Relaxed structures from a DFT study of interstitial C near the interface of Al2O3 on 4H-SiC(0001)

They can include metastable forms and reference structures, such as a clean host or a free molecule. Learned potentials proposed many of the starting structures, and made any amorphous part.

A periodic cell (Al50C76H4O81Si75, charge -2), relaxed in r2SCAN:
286
Lattice="11.0974 0 0 -0.4268 11.0892 0 0.2194 0.2714 24.2736" pbc="T T T"
C 8.217 0.793 0.129
C 6.596 6.653 0.108
C 10.386 3.098 0.217
C 7.385 3.733 0.189
Si 4.838 6.019 0.165
C 0.498 8.232 0.196
C 5.702 9.637 0.243
C 0.09 0.111 0.303
C 5.237 1.469 0.334
C 8.72 8.911 0.283
C 2.613 10.511 0.347
C 2.285 2.426 0.413
C 1.35 5.27 0.389
C 9.524 5.98 0.435
Si 3.955 9.079 0.675
Si 6.532 0.232 0.844
Si 8.664 2.516 0.777
Si 5.67 3.227 0.782
C 3.583 7.236 0.773
Si 6.922 8.397 0.796
Si 0.533 1.874 0.887
Si 7.778 5.444 0.874
Si 1.754 7.018 0.914
Si 0.913 9.922 0.906
Si 9.035 10.688 0.87
Si 3.53 1.101 0.991
Si 2.839 4.246 1.042
Si 9.965 7.706 0.992
Si 10.778 4.747 1.067
C 3.993 6.127 1.716
C 8.615 2.525 2.725
C 5.603 3.295 2.726
C 6.907 8.43 2.737
C 6.486 0.307 2.76
C 3.488 1.074 2.843
C 0.495 1.8 2.788
C 7.735 5.477 2.777
C 1.699 6.989 2.846
C 3.89 9.212 2.764
C 0.919 9.934 2.799
C 9.029 10.667 2.772
C 2.622 3.993 2.905
C 10.735 4.742 2.901
C 9.88 7.712 2.854
C 4.724 6.274 3.033
Si 1.772 0.565 3.42
Si 9.877 1.302 3.394
Si 6.895 2.042 3.358
Si 9.006 4.24 3.423
Si 6.019 5.01 3.424
Si 8.154 7.208 3.41
Si 5.171 8.005 3.427
Si 2.21 8.698 3.421
Si 10.309 9.443 3.427
Si 7.322 10.158 3.385
Si 4.339 10.893 3.396
Si 3.917 2.797 3.45
Si 0.93 3.499 3.471
Si 3.006 5.752 3.458
Si 0.05 6.49 3.493
C 1.763 0.559 5.321
C 9.87 1.3 5.307
C 6.883 2.039 5.283
C 3.91 2.785 5.347
C 9.005 4.248 5.325
C 6.029 4.994 5.329
C 8.154 7.211 5.32
C 5.184 7.978 5.342
C 2.191 8.689 5.337
C 10.3 9.438 5.324
C 7.315 10.162 5.298
C 4.327 10.913 5.313
C 0.903 3.504 5.359
C 2.997 5.732 5.388
C 0.04 6.473 5.372
Si 6.458 0.308 5.91
Si 3.477 1.053 5.931
Si 0.48 1.782 5.943
Si 8.58 2.525 5.926
Si 5.617 3.274 5.938
Si 7.728 5.487 5.94
Si 4.729 6.234 5.927
Si 9.859 7.711 5.944
Si 6.879 8.446 5.945
Si 3.898 9.192 5.946
Si 0.915 9.918 5.939
Si 9.014 10.664 5.925
Si 2.611 4.012 5.964
Si 10.716 4.74 5.955
Si 1.752 6.966 5.974
C 6.449 0.301 7.812
C 3.466 1.046 7.827
C 0.481 1.776 7.836
C 8.574 2.522 7.827
C 5.614 3.271 7.834
C 10.717 4.737 7.846
C 7.739 5.49 7.831
C 4.748 6.226 7.838
C 9.863 7.712 7.83
C 6.878 8.441 7.84
C 0.908 9.911 7.835
C 9.009 10.662 7.821
C 2.615 3.995 7.858
C 1.753 6.96 7.866
C 3.889 9.183 7.85
Si 8.142 0.792 8.444
Si 5.177 1.541 8.435
Si 10.286 3.003 8.444
Si 10.723 11.136 8.446
Si 2.192 2.273 8.461
Si 7.314 3.779 8.468
Si 4.327 4.499 8.456
Si 1.33 5.226 8.473
Si 9.442 5.989 8.46
Si 6.457 6.711 8.471
Si 3.466 7.453 8.471
Si 0.472 8.185 8.468
Si 8.579 8.936 8.458
Si 5.599 9.668 8.474
Si 2.611 10.416 8.465
C 8.12 0.782 10.349
C 5.173 1.549 10.313
C 10.271 2.985 10.329
C 9.456 5.998 10.336
C 8.572 8.938 10.339
C 10.724 11.118 10.336
C 2.193 2.274 10.376
C 7.32 3.793 10.393
C 4.326 4.487 10.36
C 1.325 5.203 10.383
C 6.464 6.702 10.365
C 3.456 7.444 10.377
C 0.479 8.168 10.365
C 5.588 9.66 10.391
C 2.607 10.422 10.374
Si 0.47 1.761 10.918
Si 8.558 2.501 10.905
Si 5.617 3.264 10.938
Si 8.996 10.654 10.918
Si 6.406 0.301 10.991
Si 3.483 1.06 10.963
Si 2.62 3.998 10.955
Si 10.688 4.722 10.957
Si 7.783 5.537 11.046
Si 4.761 6.218 10.968
Si 1.747 6.92 10.972
Si 9.857 7.72 10.97
Si 6.872 8.422 11.015
Si 3.878 9.166 10.972
Si 0.905 9.886 10.963
H 0.487 1.718 12.396
O 10.576 4.633 12.542
H 4.725 6.186 12.462
O 6.193 0.383 12.633
O 3.62 1.143 12.643
O 8.447 2.435 12.573
O 5.598 3.174 12.616
O 2.761 3.998 12.639
O 1.814 6.866 12.637
O 9.745 7.882 12.626
O 6.909 8.281 12.616
O 3.764 9.259 12.627
O 0.887 9.696 12.611
O 9.069 10.725 12.557
O 7.998 5.687 12.681
Al 4.249 10.84 13.494
Al 3.996 2.869 13.565
Al 8.112 7.407 13.561
Al 6.888 2.308 13.735
Al 9.332 4.073 13.655
Al 2.002 8.468 13.67
Al 10.156 9.423 13.685
Al 9.562 1.031 13.768
Al 2.541 5.393 13.93
O 10.309 2.603 14.183
O 10.472 11.104 14.429
O 7.954 1.003 14.608
O 5.094 1.873 14.638
O 7.708 3.734 14.587
O 8.695 8.889 14.614
O 2.711 10.127 14.601
O 3.923 4.356 14.726
O 2.871 7.05 14.719
O 0.459 8.733 14.748
O 2.028 1.651 14.883
Al 1.092 11.024 14.868
O 1.249 4.522 14.958
O 9.733 5.216 15.026
Al 0.704 2.772 15.083
O 5.155 10.407 15.125
O 7.607 6.8 15.23
Al 7.918 5.109 15.71
Al 6.669 11.155 15.773
Al 0.101 5.465 15.955
Al 3.816 9.558 16.044
Al 8.148 8.37 16.216
Al 4.703 1.33 16.267
Al 4.412 4.348 16.414
Al 2.817 7.118 16.477
O 0.939 6.859 16.592
Al 0.355 8.588 16.564
O 0.598 10.613 16.608
O 10.999 2.337 16.678
O 6.197 4.339 16.755
O 4.517 7.956 16.787
O 2.282 8.824 16.797
O 6.372 1.352 16.882
O 7.378 9.999 16.874
O 3.483 11.032 17.045
O 3.979 2.732 17.108
O 9.706 8.465 17.134
O 3.224 5.488 17.233
O 8.859 5.021 17.29
Al 0.259 0.861 17.566
O 0.305 4.681 17.603
Al 6.834 2.911 17.7
O 7.294 7.414 17.682
Al 10.019 3.531 17.756
Al 1.924 10.306 17.887
O 8.518 2.577 18.055
Al 5.632 7.76 18.153
Al 8.636 6.436 18.334
O 1.865 0.954 18.414
Al 1.843 5.139 18.375
O 9.645 11.217 18.536
Al 3.218 2.085 18.574
O 0.569 9.086 18.656
Al 7.125 10.3 18.657
O 5.555 9.457 18.806
Al 9.876 9.059 18.992
O 2.303 3.518 19.154
O 10.575 2.663 19.287
O 6.142 3.437 19.35
O 9.85 7.197 19.348
O 2.842 9.655 19.271
O 4.59 1.181 19.352
Al 9.14 1.442 19.422
O 7.343 0.796 19.516
O 5.296 6.465 19.462
Al 4.326 10.489 19.536
O 1.721 6.441 19.574
O 8.153 9.263 19.572
O 8.121 5.498 19.73
Al 6.458 5.108 19.92
Al 1.672 8.373 19.931
Al 0.95 2.909 20.166
Al 5.896 1.994 20.442
Al 9.5 6.317 20.892
O 10.121 9.665 20.904
O 1.462 1.423 21.035
Al 4.372 6.87 21.025
O 2.956 7.869 21.139
O 9.608 1.084 21.189
O 0.718 4.302 21.179
O 4.476 10.41 21.268
Al 1.627 5.938 21.421
Al 8.447 9.212 21.404
O 4.361 2.459 21.516
O 3.47 5.368 21.484
O 1.273 9.522 21.473
Al 10.773 11.277 21.474
O 0.053 7.027 21.613
O 8.318 7.419 21.616
O 6.512 5.152 21.729
O 5.689 7.847 21.738
O 7.218 2.336 21.759
O 7.169 10.344 21.946
O 9.321 4.758 21.995
Al 2.958 9.588 22.027
Al 2.892 1.497 22.152
Al 8.245 0.899 22.395
Al 3.93 3.956 22.495
Al 7.705 3.969 22.491
Al 6.922 6.819 22.455
Al 0.002 8.648 22.534
Al 5.569 9.586 22.544
Al 10.924 4.287 22.759
O 0.318 0.315 23.144
O 9.349 9.14 23.114
O 2.694 11.122 23.079
O 2.539 2.888 23.161
O 1.263 5.391 23.212
O 3.989 9 23.223
H 5.408 1.714 23.514
H 9.783 6.312 23.62
C 4.629 4.515 24.161

A periodic cell (Al50C76H4O81Si75, charge -1, net moment 1 μB), relaxed in r2SCAN:
286
Lattice="11.0974 0 0 -0.4268 11.0892 0 0.2194 0.2714 24.2736" pbc="T T T"
C 8.192 0.765 0.129
Si 4.842 5.98 0.127
C 6.607 6.62 0.064
C 10.349 3.055 0.23
C 7.341 3.704 0.198
C 0.491 8.162 0.228
C 5.684 9.607 0.217
C 0.066 0.065 0.296
C 5.209 1.441 0.327
C 8.717 8.874 0.275
C 2.586 10.463 0.267
C 2.229 2.323 0.372
C 1.327 5.201 0.391
C 9.502 5.941 0.441
Si 3.928 9.069 0.588
Si 6.511 0.203 0.837
Si 8.626 2.485 0.787
Si 5.636 3.196 0.802
C 3.584 7.218 0.781
Si 6.907 8.363 0.775
Si 0.48 1.816 0.894
Si 7.755 5.413 0.874
Si 1.741 6.957 0.935
Si 0.896 9.874 0.885
Si 9.011 10.652 0.861
Si 3.509 1.036 0.964
Si 2.71 4.052 0.977
Si 9.947 7.664 1.005
Si 10.74 4.706 1.071
C 4.26 6.34 1.723
C 8.597 2.506 2.73
C 5.59 3.28 2.735
C 6.889 8.405 2.729
C 6.469 0.288 2.754
C 3.467 1.056 2.82
C 0.489 1.788 2.789
C 7.711 5.462 2.78
C 3.876 9.2 2.753
C 0.909 9.912 2.784
C 9.019 10.648 2.766
C 2.633 4.023 2.853
C 10.716 4.725 2.904
C 1.71 6.951 2.851
C 9.868 7.689 2.862
C 4.697 6.28 3.083
Si 1.758 0.543 3.418
Si 9.863 1.287 3.399
Si 6.882 2.021 3.366
Si 3.909 2.781 3.439
Si 8.986 4.222 3.432
Si 6.012 4.99 3.447
Si 8.139 7.191 3.42
Si 2.204 8.688 3.42
Si 10.298 9.425 3.426
Si 7.309 10.141 3.383
Si 4.323 10.88 3.392
Si 0.918 3.495 3.465
Si 2.98 5.744 3.544
Si 0.037 6.469 3.499
Si 5.161 8.03 3.463
C 1.754 0.545 5.316
C 9.862 1.291 5.307
C 6.872 2.027 5.286
C 3.895 2.775 5.334
C 0.905 3.497 5.35
C 8.996 4.238 5.329
C 6.019 4.984 5.341
C 8.144 7.201 5.325
C 2.183 8.677 5.336
C 10.293 9.428 5.322
C 7.307 10.152 5.296
C 4.315 10.906 5.309
C 2.997 5.721 5.415
C 0.035 6.462 5.375
C 5.176 7.98 5.365
Si 6.448 0.297 5.916
Si 3.465 1.042 5.934
Si 0.474 1.771 5.944
Si 8.571 2.514 5.933
Si 5.606 3.261 5.945
Si 0.905 9.908 5.944
Si 9.006 10.655 5.929
Si 2.605 3.992 5.982
Si 10.709 4.73 5.96
Si 7.723 5.478 5.952
Si 4.736 6.233 5.958
Si 1.739 6.964 5.992
Si 9.851 7.703 5.95
Si 6.876 8.443 5.961
Si 3.886 9.19 5.961
C 6.442 0.293 7.814
C 3.459 1.041 7.827
C 0.476 1.771 7.834
C 8.568 2.515 7.829
C 5.606 3.263 7.834
C 10.713 4.729 7.847
C 7.734 5.484 7.836
C 9.858 7.707 7.833
C 6.875 8.436 7.85
C 0.903 9.905 7.837
C 9.003 10.656 7.822
C 2.61 3.988 7.863
C 4.745 6.223 7.852
C 1.748 6.954 7.872
C 3.881 9.18 7.858
Si 5.171 1.534 8.442
Si 8.136 0.786 8.45
Si 2.186 2.266 8.469
Si 10.28 2.996 8.451
Si 7.309 3.773 8.473
Si 4.323 4.492 8.466
Si 1.325 5.22 8.481
Si 9.438 5.984 8.466
Si 6.457 6.707 8.485
Si 3.46 7.451 8.485
Si 0.466 8.181 8.478
Si 8.576 8.932 8.468
Si 5.593 9.663 8.484
Si 2.603 10.413 8.475
Si 10.717 11.131 8.45
C 5.17 1.547 10.316
C 10.267 2.983 10.335
C 9.455 5.998 10.338
C 8.571 8.936 10.346
C 10.721 11.116 10.338
C 8.115 0.78 10.351
C 2.19 2.273 10.38
C 7.317 3.792 10.391
C 4.323 4.485 10.363
C 1.324 5.202 10.385
C 6.463 6.699 10.375
C 3.452 7.441 10.385
C 0.477 8.166 10.372
C 5.583 9.655 10.396
C 2.603 10.422 10.382
Si 0.467 1.759 10.923
Si 8.551 2.5 10.91
Si 5.616 3.263 10.941
Si 8.993 10.655 10.927
Si 6.402 0.297 10.997
Si 3.481 1.061 10.975
Si 2.617 3.997 10.963
Si 10.688 4.723 10.959
Si 4.758 6.215 10.977
Si 1.745 6.918 10.983
Si 9.855 7.719 10.981
Si 6.871 8.421 11.024
Si 3.872 9.165 10.981
Si 0.9 9.885 10.971
Si 7.785 5.534 11.054
H 0.49 1.711 12.399
O 10.588 4.657 12.543
H 4.721 6.184 12.47
O 6.185 0.367 12.633
O 8.433 2.442 12.574
O 5.602 3.19 12.614
O 2.76 4.008 12.645
O 1.82 6.867 12.648
O 9.751 7.888 12.636
O 6.911 8.282 12.624
O 3.751 9.259 12.636
O 0.88 9.694 12.62
O 9.072 10.736 12.563
O 3.623 1.15 12.652
O 8.012 5.686 12.689
Al 4.249 10.84 13.496
Al 4.001 2.898 13.571
Al 8.122 7.424 13.572
Al 9.338 4.115 13.658
Al 2.009 8.488 13.685
Al 10.173 9.438 13.699
Al 9.565 1.052 13.765
Al 6.897 2.345 13.752
Al 2.546 5.429 13.928
O 10.315 2.631 14.154
O 10.483 11.128 14.426
O 7.959 1.026 14.612
O 5.115 1.922 14.638
O 7.723 3.762 14.598
O 8.708 8.909 14.622
O 2.712 10.15 14.613
O 3.934 4.404 14.723
O 2.876 7.09 14.729
O 0.473 8.75 14.78
O 2.033 1.695 14.88
Al 1.101 11.067 14.872
O 1.259 4.563 14.962
O 9.75 5.25 15.034
Al 0.702 2.816 15.061
O 5.159 10.436 15.131
O 7.612 6.825 15.239
Al 7.924 5.137 15.722
Al 6.678 11.176 15.778
Al 0.12 5.505 15.967
Al 3.828 9.601 16.061
Al 8.16 8.392 16.222
Al 4.717 1.379 16.258
Al 4.431 4.406 16.41
Al 2.842 7.16 16.485
O 10.966 2.392 16.642
O 0.975 6.888 16.632
Al 0.38 8.62 16.604
O 0.598 10.665 16.613
O 6.217 4.38 16.758
O 4.541 7.981 16.785
O 6.379 1.376 16.879
O 2.322 8.873 16.861
O 7.386 10.016 16.882
O 3.479 11.097 17.033
O 4.006 2.791 17.096
O 9.719 8.468 17.149
O 8.875 5.06 17.294
O 3.242 5.536 17.257
Al 0.231 0.929 17.543
O 0.316 4.714 17.62
Al 6.832 2.932 17.687
Al 10.013 3.571 17.741
O 7.317 7.446 17.697
Al 1.918 10.429 17.878
O 8.514 2.609 18.045
Al 5.648 7.767 18.155
Al 8.676 6.481 18.336
O 1.839 1.095 18.362
Al 1.847 5.193 18.387
O 9.652 11.243 18.53
Al 3.24 2.156 18.552
O 0.6 9.087 18.628
Al 7.137 10.295 18.668
O 5.545 9.473 18.809
Al 9.915 9.075 18.997
O 2.331 3.578 19.177
O 4.604 1.249 19.335
O 10.576 2.663 19.25
Al 9.122 1.464 19.392
O 6.171 3.438 19.351
O 5.371 6.421 19.428
O 9.884 7.219 19.376
O 2.727 9.992 19.372
O 7.351 0.795 19.512
Al 4.348 10.553 19.538
O 8.194 9.282 19.588
O 8.176 5.499 19.729
O 1.699 6.452 19.657
Al 6.516 5.094 19.898
Al 1.777 8.404 19.857
Al 0.965 2.869 20.104
Al 5.881 2.006 20.443
O 3.355 8.109 20.679
Al 9.499 6.276 20.886
O 10.196 9.719 20.914
O 1.44 1.384 21.005
Al 4.463 6.87 20.96
O 9.56 1.149 21.192
O 0.693 4.209 21.191
O 4.585 10.524 21.276
Al 1.532 5.83 21.424
Al 8.511 9.207 21.406
Al 11.105 0.273 21.49
O 4.324 2.507 21.51
O 1.373 9.13 21.53
O 3.431 5.471 21.551
O 8.365 7.416 21.612
O 6.506 5.14 21.718
O -0.025 6.865 21.707
O 5.765 7.834 21.728
O 7.162 2.317 21.784
Al 3.053 9.569 21.878
O 9.278 4.692 22.005
O 7.225 10.318 21.961
Al 2.881 1.472 22.105
Al 8.203 0.896 22.391
Al 6.976 6.803 22.431
Al 7.671 3.939 22.499
Al 3.875 3.981 22.499
Al 5.614 9.563 22.504
Al 0.033 8.519 22.56
Al 10.87 4.215 22.756
O 2.677 11.067 22.998
O 0.342 0.355 23.14
O 2.501 2.836 23.146
O 3.994 8.931 23.134
O 9.398 9.117 23.117
O 1.245 5.296 23.228
H 5.392 1.701 23.506
H 9.764 6.274 23.627
C 4.544 4.491 24.227

A periodic cell (Al50C76H4O81Si75), relaxed in r2SCAN:
286
Lattice="11.0974 0 0 -0.4268 11.0892 0 0.2194 0.2714 24.2736" pbc="T T T"
C 4.332 4.256 0
C 6.637 6.66 0.018
C 8.203 0.789 0.123
Si 4.891 5.999 0.091
C 10.366 3.095 0.201
C 7.357 3.736 0.179
C 0.514 8.219 0.198
C 5.684 9.637 0.248
C 0.068 0.084 0.291
C 5.223 1.476 0.338
C 8.713 8.903 0.28
C 2.592 10.524 0.333
C 2.236 2.349 0.363
C 1.335 5.254 0.37
C 9.517 5.982 0.422
Si 3.933 9.156 0.687
Si 6.528 0.241 0.842
Si 8.64 2.515 0.768
Si 5.661 3.225 0.814
Si 7.773 5.447 0.849
C 3.6 7.139 0.816
Si 6.918 8.393 0.781
Si 0.482 1.841 0.867
Si 1.722 7.002 0.947
Si 0.9 9.919 0.91
Si 9.015 10.681 0.865
Si 3.522 1.091 0.991
Si 2.689 4.068 0.956
Si 9.959 7.702 0.99
Si 10.745 4.741 1.053
C 4.403 6.456 1.712
C 8.606 2.532 2.716
C 5.604 3.304 2.739
C 6.885 8.422 2.734
C 3.872 9.221 2.745
C 6.476 0.314 2.756
C 3.474 1.096 2.836
C 0.495 1.813 2.77
C 2.639 4.07 2.834
C 7.719 5.493 2.761
C 1.71 6.987 2.849
C 9.875 7.719 2.849
C 0.91 9.941 2.798
C 9.021 10.671 2.767
C 10.722 4.754 2.886
C 4.689 6.289 3.062
Si 1.76 0.576 3.423
Si 9.869 1.312 3.394
Si 6.896 2.044 3.37
Si 3.919 2.817 3.442
Si 8.993 4.245 3.421
Si 6.039 5.002 3.448
Si 8.149 7.215 3.417
Si 2.193 8.72 3.436
Si 10.298 9.452 3.432
Si 7.315 10.166 3.388
Si 4.331 10.92 3.398
Si 0.918 3.521 3.454
Si 0.031 6.495 3.497
Si 5.167 8.072 3.475
Si 2.95 5.777 3.563
C 1.758 0.568 5.314
C 9.867 1.312 5.299
C 6.879 2.046 5.284
C 3.901 2.799 5.331
C 0.912 3.518 5.337
C 9.002 4.258 5.317
C 6.027 5.004 5.334
C 8.152 7.218 5.317
C 2.188 8.699 5.337
C 10.296 9.447 5.321
C 7.311 10.17 5.294
C 4.32 10.921 5.304
C 3.009 5.742 5.41
C 0.042 6.482 5.367
C 5.178 7.992 5.357
Si 6.455 0.315 5.918
Si 3.468 1.062 5.933
Si 0.477 1.792 5.943
Si 8.577 2.534 5.932
Si 5.613 3.279 5.947
Si 0.906 9.931 5.947
Si 9.011 10.675 5.93
Si 2.609 4.007 5.984
Si 10.714 4.748 5.957
Si 7.733 5.496 5.952
Si 4.747 6.246 5.965
Si 1.742 6.986 5.996
Si 9.856 7.722 5.952
Si 6.886 8.46 5.959
Si 3.888 9.209 5.966
C 6.445 0.309 7.809
C 3.463 1.056 7.82
C 0.479 1.787 7.827
C 8.571 2.531 7.824
C 5.61 3.278 7.831
C 10.716 4.743 7.838
C 7.738 5.498 7.831
C 4.748 6.236 7.848
C 9.861 7.72 7.828
C 6.877 8.45 7.841
C 0.906 9.92 7.832
C 9.006 10.672 7.817
C 2.613 4.005 7.859
C 1.752 6.967 7.868
C 3.886 9.193 7.853
Si 8.14 0.801 8.449
Si 5.175 1.548 8.44
Si 10.283 3.01 8.448
Si 10.721 11.146 8.449
Si 2.188 2.28 8.467
Si 7.312 3.786 8.475
Si 4.327 4.505 8.469
Si 1.325 5.232 8.482
Si 9.441 5.996 8.465
Si 6.461 6.721 8.483
Si 3.464 7.464 8.484
Si 0.468 8.196 8.476
Si 8.579 8.946 8.464
Si 5.598 9.678 8.482
Si 2.606 10.427 8.472
C 8.119 0.79 10.347
C 5.172 1.556 10.311
C 10.27 2.992 10.325
C 9.456 6.005 10.335
C 8.572 8.946 10.337
C 10.724 11.127 10.332
C 2.193 2.282 10.372
C 7.318 3.8 10.392
C 4.325 4.495 10.362
C 1.323 5.21 10.383
C 6.463 6.711 10.366
C 3.454 7.452 10.378
C 0.478 8.176 10.363
C 5.587 9.668 10.389
C 2.606 10.43 10.371
Si 0.469 1.769 10.921
Si 8.558 2.509 10.909
Si 5.616 3.269 10.945
Si 8.996 10.662 10.921
Si 6.407 0.309 10.993
Si 3.482 1.067 10.966
Si 2.619 4.005 10.961
Si 10.685 4.727 10.962
Si 4.76 6.227 10.976
Si 1.745 6.927 10.976
Si 9.855 7.726 10.973
Si 6.872 8.432 11.019
Si 3.878 9.175 10.976
Si 0.904 9.894 10.966
Si 7.781 5.545 11.051
H 0.49 1.727 12.397
O 10.571 4.634 12.543
H 4.726 6.197 12.467
O 6.195 0.389 12.632
O 3.619 1.146 12.641
O 8.451 2.442 12.573
O 5.596 3.175 12.617
O 2.761 3.999 12.639
O 1.813 6.871 12.634
O 9.745 7.886 12.623
O 6.906 8.294 12.617
O 3.767 9.267 12.626
O 0.891 9.702 12.61
O 9.076 10.731 12.557
O 7.988 5.701 12.68
Al 4.252 10.846 13.498
Al 3.994 2.863 13.572
Al 8.108 7.413 13.562
Al 6.89 2.306 13.736
Al 9.341 4.059 13.665
Al 2.007 8.464 13.671
Al 10.16 9.422 13.686
Al 9.571 1.025 13.777
Al 2.546 5.386 13.937
O 10.319 2.596 14.189
O 10.481 11.098 14.434
O 7.96 1.002 14.607
O 5.099 1.865 14.636
O 7.711 3.73 14.586
O 8.694 8.896 14.61
O 2.716 10.125 14.605
O 3.924 4.346 14.727
O 2.876 7.044 14.715
O 0.463 8.719 14.739
O 2.043 1.65 14.886
Al 1.103 11.026 14.866
O 1.254 4.516 14.961
O 9.735 5.209 15.032
Al 0.714 2.766 15.088
O 5.154 10.415 15.131
O 7.616 6.802 15.235
Al 7.922 5.107 15.703
Al 6.678 11.149 15.768
Al 0.106 5.459 15.954
Al 3.82 9.553 16.045
Al 8.155 8.369 16.21
Al 4.715 1.309 16.263
Al 4.419 4.335 16.412
Al 2.825 7.109 16.473
Al 0.365 8.579 16.545
O 0.946 6.849 16.597
O 0.613 10.601 16.606
O 11.012 2.325 16.686
O 6.202 4.338 16.753
O 4.524 7.955 16.782
O 2.287 8.813 16.797
O 6.382 1.339 16.888
O 7.377 9.992 16.878
O 3.998 2.713 17.113
O 9.717 8.476 17.122
O 3.497 11.019 17.07
O 3.234 5.479 17.231
O 8.85 4.995 17.294
Al 0.274 0.843 17.559
O 0.306 4.673 17.606
Al 6.851 2.907 17.673
O 7.303 7.412 17.688
Al 10.025 3.516 17.753
Al 1.932 10.285 17.892
O 8.527 2.552 18.054
Al 5.64 7.757 18.139
Al 8.632 6.415 18.324
O 1.872 0.934 18.428
Al 1.851 5.125 18.359
O 9.668 11.208 18.549
Al 3.228 2.063 18.565
O 0.573 9.082 18.669
Al 7.118 10.302 18.65
O 5.563 9.442 18.831
Al 9.878 9.053 18.956
O 2.319 3.505 19.153
O 10.573 2.664 19.304
O 6.151 3.42 19.335
O 9.854 7.187 19.322
O 2.853 9.608 19.278
O 4.578 1.157 19.404
Al 9.155 1.434 19.418
O 7.34 0.79 19.539
O 5.292 6.454 19.452
O 1.747 6.425 19.572
O 8.169 9.285 19.566
Al 4.321 10.461 19.555
O 8.114 5.494 19.736
Al 6.451 5.089 19.893
Al 1.668 8.357 19.927
Al 0.964 2.9 20.155
Al 5.936 1.979 20.416
Al 9.508 6.317 20.86
O 10.134 9.64 20.936
O 1.479 1.415 21.041
Al 4.356 6.851 20.985
O 9.616 1.06 21.194
O 0.733 4.295 21.179
O 2.92 7.822 21.191
O 4.446 10.341 21.3
Al 1.634 5.943 21.404
Al 8.445 9.22 21.381
O 3.488 5.356 21.517
O 1.28 9.525 21.478
Al 10.791 11.267 21.458
O 4.412 2.463 21.556
O 0.053 7.02 21.602
O 8.325 7.43 21.566
O 6.487 5.131 21.723
O 5.653 7.825 21.746
O 7.235 2.331 21.761
O 9.313 4.764 21.992
O 7.157 10.325 21.961
Al 2.937 1.471 22.113
Al 2.946 9.533 22.058
Al 8.246 0.887 22.379
Al 6.941 6.813 22.378
Al 3.953 3.952 22.513
Al 7.71 3.962 22.47
Al -0.022 8.658 22.494
Al 5.563 9.556 22.547
Al 10.911 4.283 22.729
O 0.318 0.261 23.14
O 2.547 2.852 23.144
O 9.333 9.112 23.123
O 2.71 11.106 23.09
O 1.248 5.394 23.21
O 3.963 8.947 23.297
H 5.408 1.738 23.517
H 9.775 6.32 23.608
